Simulation summary

At the GGA-PBEsol level, CuBO2 in C2/m shows an E_f of -1.56 eV per atom.

According to r2SCAN+rVV10+SOC, Rh3AsP in I212121 (+2.4% biaxial strain in the (100) plane) has an electronic DOS in a window of about ±0.2 eV centered on the Fermi energy of 0.473 states/eV per atom, an E(ε) − E(0) of 16.39 meV/atom and a mean in-plane stress (negative in compression) of 7.283 GPa.